Computed values

Crystal; Symmetry; System; Theory; Remark; Result
monoclinic Ga2O3; -; Sn_Ga–Zn_Ga center, charge +1, spin 1/2, on the Ga site with 4 O at a mean 1.84 Å and the Ga site with 6 O at a mean 2.00 Å, about Cs symmetry, nucleus: O with 2 Ga at 1.80 to 1.88 Å and 1 Zn at 1.87 Å, 2.99 Å from the atom with the most spin, mean of 2 alike; r2SCAN on HSE06 geometries; in a test radical the isotropic part was over 25% off the all-electron value; "isotropic ¹⁷O hyperfine coupling a -5.28 MHz; axial ¹⁷O hyperfine coupling b (A∥ = a + 2b) -7.28 MHz"
ZrHfO4; #7; Ta_Hf–Y_Hf center, ordered alloy, lowest-energy configuration for each charge state; DD-r2SCAN; "the supercell may bias an open shell's anisotropy; not checked against measurements"; "slope of the formation energy with tensile biaxial strain in the (001) plane (charge -1, Fermi level at the valence band top) -95 meV/%; slope of the formation energy with tensile strain under uniaxial stress along [100] (charge -1, Fermi level at the valence band top) -9 meV/%"
a-In–Ga–Zn–O with cation ratio In:Ga:Zn = 1:3:6; -; "Zn atom (bonded to 4 O; 3.70 Å from the defect) at an O vacancy with one H 3.6 Å away (charge -1; as H on metal; the missing O was bonded to 4 Zn; the metals nearest to the vacant site are Zn at 1.6 Å, In at 1.6 Å, Zn at 1.9 Å, Zn at 3.3 Å and Zn at 3.5 Å)"; r²SCAN; "not checked against measurements; a learned potential made the glass; metals trap two of the electrons, and in HSE06 such forms are almost never as stable as charge +1; without the cell's charged background, about 0.2 eV higher per unit of positive charge; with the core hole its sign may differ"; "initial-state Zn 1s binding-energy shift (relative to its element's mean in the defect-free film) -0.01 eV; initial-state Zn 1s binding-energy shift (relative to the same atom without the defect) 0.05 eV"
the aqueous cleavage of the Si-N bond of Si(OSiH3)(NH2)2-NHSiH3 (a cluster model of silicon oxynitride) by water (helped by NH3); -; 3 further explicit waters, etchant at 1 mol/L, associative path; ωB97M-V/SMD//B3LYP-D4; "this method missed its lab check; probably overstates the barrier, as another protonated group would leave first; ωB97M-V's Si-N barriers are far below those from measured etch rates"; "gas-phase electronic part of the Gibbs energy barrier at 25 °C 73.7 kJ/mol; continuum solvation part of the Gibbs energy barrier at 25 °C -19.1 kJ/mol; zero-point part of the Gibbs energy barrier at 25 °C -6.9 kJ/mol; thermal enthalpy part of the Gibbs energy barrier at 25 °C -4.7 kJ/mol; entropic (-TΔS) part of the Gibbs energy barrier at 25 °C 10.6 kJ/mol"
Ru; #225; stretched along [100] with all other stress components relaxed to a constant 2 GPa hydrostatic tension, stress and strain in excess of their hydrostatic values; r²SCAN; -; lowest phonon frequency (over a small supercell's wavevectors without the translations, negative if imaginary, at 5% tensile strain) 2.23 THz
gaseous TiO; -; name: titanium monoxide; PBE0-D3(BJ)//ωB97X-D3(BJ); -; adiabatic electron affinity 1.04 eV
hydroxylated monoclinic-phase HfO2 (-111), OH site density 2.3 per nm² terminal plus 2.3 per nm² bridging; -; reaction CoCp(CO)2 → Co(C5H5)(CO)* + CO (neutral ligand's displacement), 1.31 nm² surface cell; rev-vdW-DF2//r2SCAN+rVV10; "not checked against measurements; a spin crossing wasn't calculated; the barrier may be largely the molecule's release from another site"; overall barrier (largest rise from any state to a later one, desorption included) 1.71 eV
gas-phase ligand-exchange reaction Pt(CH3)2(CO)2 + SiCl(CH3)3 → Pt(CH3)Cl(CO)2 + Si(CH3)4; -; -; r2SCAN-D4//ωB97X-D3(BJ); not checked against measurements; activation enthalpy at 298 K (from separated reactants, singlet path) 200.9 kJ/mol